Task: estimate the HISS result for Li4CuNBr2 [Immm].
Answer: bulk elastic modulus 37 GPa

Task: estimate the DFT (PBEsol) result for LuAlCO [P6₃mc].
Answer: bulk elastic modulus 170 GPa

Task: estimate the PET-OMat-S (machine-learned potential) result for Mg2Cd3HgSe6 [P3m1].
Answer: bulk elastic modulus 44 GPa

Q: What does EAM (force field) give for MoFe₄ [I4/m]?
A: The bulk elastic modulus is 184 GPa.

Task: estimate the SevenNet-l3i5+D3(BJ) (machine-learned potential) result for Lu3ScC2Cl4 [Pm].
Answer: bulk elastic modulus 39 GPa

Task: estimate the MACE-MPA-0 (machine-learned potential) result for Zn₃Sn₃Sb₄P₂ [Cm].
Answer: bulk elastic modulus 46 GPa

Q: What does PET-OMAD-S (machine-learned potential) give for CsAg₃Br₄ [Pm3̄m]?
A: The bulk elastic modulus is 28 GPa.

Q: What does DFT (PBEsol) give for LaPdSn [P6̄m2]?
A: The bulk elastic modulus is 81 GPa.

Q: What does r2SCAN meta-GGA give for Hf₂TiC₃ [I4/mmm]?
A: The bulk elastic modulus is 251 GPa.

Task: estimate the DFT (PBEsol) result for ordered In₀.₅Ga₀.₂₅Al₀.₂₅Sb₀.₂₅As₀.₅P₀.₂₅ [Cm].
Answer: bulk elastic modulus 60 GPa

Q: What does DFT (PBEsol) give for ordered HgS₀.₂₅Se₀.₅Te₀.₂₅ [I4̄2m]?
A: The bulk elastic modulus is 51 GPa.

Task: estimate the DFT (PBEsol) result for Sr2Ag3AuAl6 [P-6m2].
Answer: bulk elastic modulus 80 GPa

Task: estimate the SevenNet-l3i5 (machine-learned potential) result for Ta₃W₂V [P4/mmm].
Answer: bulk elastic modulus 235 GPa

Task: estimate the DFT (PBEsol) result for BaLaPt₄ [F4̄3m].
Answer: bulk elastic modulus 145 GPa

Task: estimate the PET-OMAD-S (machine-learned potential) result for L12 Pd3Sn [Pm-3m].
Answer: bulk elastic modulus 169 GPa

Task: estimate the rVV10 result for ordered InTe₀.₂₅Se₀.₂₅S₀.₅ [Cm].
Answer: bulk elastic modulus 26 GPa

Task: estimate the DFT (PBEsol) result for Cu₃Ir₄Sn₂ [P3̄m1].
Answer: bulk elastic modulus 223 GPa

Q: What does DFT (PBEsol) give for Co₄AgRuAl₄ [P2/m]?
A: The bulk elastic modulus is 163 GPa.

Q: What does PET-MAD-S 1.6 (machine-learned potential) give for Na₂Li₂SrP₂ [R3̄m]?
A: The bulk elastic modulus is 36 GPa.

Q: What does GFN1-xTB (tight binding) give for ordered AlP₀.₇₅As₀.₂₅ [P4̄m2]?
A: The bulk elastic modulus is 70 GPa.

Q: What does DFT (PBEsol) give for Mn₃AuN [P4̄m2]?
A: The bulk elastic modulus is 141 GPa.

Task: estimate the DFT (PBEsol) result for HfTi₂Al₄ [I4/mmm].
Answer: bulk elastic modulus 119 GPa

Task: estimate the PET-MAD-S 1.6 (machine-learned potential) result for ordered Rb₀.₅Cs₀.₅ScTe₂ [P6̄m2].
Answer: bulk elastic modulus 32 GPa

Task: estimate the MACE-MPA-0+D3(BJ) (machine-learned potential) result for ordered BiBr₂I₀.₅Cl₀.₅ [Cm].
Answer: bulk elastic modulus 9 GPa